Calculated properties

[RPBE//r2SCAN+rVV10] bare MgO(100), reaction Mg* + 2 HCl(g) + 2 THF(g) → Mg vacancy holding 2 H + MgCl2(THF)2(g) at a top Mg atom (originally bonded to 5 O), 1.41 nm² cell (remark: not checked against measurements): overall reaction energy, normalized per atom removed = -0.77 eV
[RPBE//r2SCAN+rVV10] crystalline LaCl3 (space group P63/m), etch reaction LaCl3(s) + H2O(g) → LaCl2(OH)(g) + HCl(g) (remark: only r2SCAN+rVV10 has a lab check's verdict): overall reaction energy, normalized per atom removed = 2.00 eV
[r2SCAN+rVV10] (101) facet of anatase TiO2, fluorinated with 10.3 F per nm², reaction Ti* + 4 F* + 2 H(Me2amd)(g) → Ti vacancy + TiF2(Me2amd)2(g) + 2 HF(g) (Me2amd = N,N'-dimethylacetamidinate) at a top Ti atom (originally bonded to 4 O and 2 F), simulation cell with a 1.16 nm² cross-section parallel to the surface (remark: this method missed its lab check on which materials etch): overall reaction energy, normalized per atom removed = 4.57 eV
[r2SCAN+rVV10] crystalline CdF2 (space group Fm-3m), etch reaction CdF2(s) + 2 C2H6(g) → Cd(C2H5)2(g) + 2 HF(g): overall reaction energy, normalized per atom removed = 5.02 eV
[RPBE//r2SCAN+rVV10] fluorinated bixbyite In2O3(111), with 3.4 F per nm², reaction In* + 3 F* + 2 Htfac(g) → In vacancy + InF(tfac)2(g) + 2 HF(g) (tfac = trifluoroacetylacetonate) at a top In atom (originally bonded to 3 O and 3 F), 1.78 nm² cell (remark: r2SCAN+rVV10 missed its lab check on which materials etch): overall reaction energy, normalized per atom removed = 3.24 eV
[HSE06-D3(BJ)//r2SCAN+rVV10] chlorinated m-HfO2(-111) with 9.2 Cl/nm², reaction Hf* + 4 Cl* + 3 Htfac(g) → Hf vacancy + HfCl(tfac)3(g) + 3 HCl(g) (tfac = trifluoroacetylacetonate) at a top Hf atom (originally bonded to 4 O and 3 Cl), simulation cell with a 1.31 nm² cross-section parallel to the surface (remark: r2SCAN+rVV10 missed its lab check on which materials etch; includes the strain of a crowded layer; may include a rearrangement of the surface): overall reaction energy, normalized per atom removed = 1.15 eV
[RPBE//r2SCAN+rVV10] AgCl(100), reaction Ag* + Cl* + TMEDA(g) → Ag vacancy + AgCl(TMEDA)(g) (TMEDA = tetramethylethylenediamine) at a top Ag atom (originally bonded to 4 Cl), 1.81 nm² cell (remark: not checked against measurements; the whole slab distorted, so it may not be the real surface): overall reaction energy, normalized per atom removed = -0.07 eV
[ωB97M-V//r2SCAN+rVV10] HfF4(100) slab with one more HfF4 unit, reaction Hf* + 4 F* + CH3OH(g) → HfF3(OCH3)(g) + HF(g) at the added Hf atom (originally bonded to 6 F), simulation cell with a 1.52 nm² cross-section parallel to the surface (remark: r2SCAN+rVV10 missed its lab check on which materials etch): overall reaction energy, normalized per atom removed = 2.50 eV
[HSE06-D3(BJ)//r2SCAN+rVV10] α-AlF3(01-12) at its fivefold site, reaction Al* + 3 F* + 3 CH3SH(g) → Al vacancy + Al(SCH3)3(g) + 3 HF(g) at a top Al atom (originally bonded to 5 F), 1.92 nm² cell (remark: r2SCAN+rVV10 missed its lab check on which materials etch): overall reaction energy, normalized per atom removed = 7.18 eV
[rev-vdW-DF2//r2SCAN+rVV10] MnCl2(10-14) slab, reaction Mn* + 2 Cl* + 2 NH3(g) → Mn vacancy + Mn(NH2)2(g) + 2 HCl(g) at a top Mn atom (originally bonded to 5 Cl), simulation cell with a 1.58 nm² cross-section parallel to the surface (remark: r2SCAN+rVV10 missed its lab check on which materials etch): overall reaction energy, normalized per atom removed = 4.79 eV
[r2SCAN+rVV10] HfF4(-111) slab, reaction Hf* + 4 F* + 2 Zn(C2H5)2(g) → Hf vacancy + HfF2(C2H5)2(g) + 2 ZnF(C2H5)(g) at a top Hf atom (originally bonded to 6 F), simulation cell with a 1.78 nm² cross-section parallel to the surface (remark: this method missed its lab check on which materials etch): overall reaction energy, normalized per atom removed = 5.18 eV
[RPBE//r2SCAN+rVV10] (01-12) CrF3 at the fivefold site, reaction Cr* + 3 F* + 3 Hhfac(g) → Cr vacancy + Cr(hfac)3(g) + 3 HF(g) at a top Cr atom (originally bonded to 5 F), simulation cell with a 1.27 nm² cross-section parallel to the surface (remark: r2SCAN+rVV10 missed its lab check on which materials etch; includes a rearrangement of the surface; its electronic state is in doubt): overall reaction energy, normalized per atom removed = 1.75 eV